First-principles data

amorphous SiO2 with 4.1 OH per nm², reaction O-H* + InCp → O-In* + CpH (InCp = (cyclopentadienyl)indium), 1.45 nm² cell, gas at 10 Pa by transition-state theory on optB88-vdW//r²SCAN+rVV10 (remark: not checked against measurements; one patch of a glass that a learned potential made; the slab has a lower form) → Arrhenius activation energy of the gaseous product's desorption step, 250 °C 0.55 eV, log10(k_des/s⁻¹) of the gaseous product at 250 °C 10.5
OH-terminated amorphous Al2O3 (7.2 OH nm⁻²), reaction Ru(tmm)(CO)3 → Ru(tmm)(CO)2* + CO (Ru(tmm)(CO)3 = tricarbonyl(trimethylenemethane)ruthenium), 1.11 nm² supercell, gas pressure 10 Pa by transition-state theory on r²SCAN+rVV10 (remark: not checked against measurements; one patch of a glass that a learned potential made; the slab has a lower form) → Arrhenius activation energy of the gaseous product's desorption step, 250 °C 0.23 eV, log10(A_des / s⁻¹) for the gaseous product at 250 °C 14.5, log10(k_des/s⁻¹) of the gaseous product at 250 °C 12.3